First-principles data

With vdW-DF-C09, we obtain for V_Y^{×} in M'-YTaO4 (space group P2/c) (24-atom simulation cell, with respect to the elemental phases) (remark: doubtful: it includes the strain energy of another functional's geometry) a defect formation energy of 15.1 eV.
Calculations on Sc3AlInN5 (space group Cm) with LDA yield an orientationally averaged effective hole mass (harmonic average) of 0.592 mₑ.